Computed values

GaAlSbAs (R3m, no. 160), Se-on-Sb substitution, 1 in 7; SCAN (remark: doubtful: it includes the strain energy of another functional's geometry); substitutional energy -0.07 eV
alpha-Si3N4 (P31c), O substituting for N (site 2 of 4), 1 in 16; PBE; unit cell dimension a 7.904 Å; c-axis length 5.662 Å; average distance from the dopant site to its 3 nearest neighbors 1.840 Å; relative change in mean atomic volume 1.477 %
trigonal platinum dibismuthide (P31m, no. 157), Pb-on-Bi substitution (site 3 of 3), 16.7% Pb; PBE; unit cell dimension a 6.721 Å; c-axis length 6.235 Å; average distance from the dopant site to its 3 nearest neighbors 2.927 Å; relative change in mean atomic volume -0.056 %
Ti2GaAl (Cmmm, no. 65), neutral Ga-on-Al antisite, 32-atom cell; PBE; average nearest-neighbor outward relaxation at the defect site 0.000 Å; max. displacement of host atoms 0.025 Å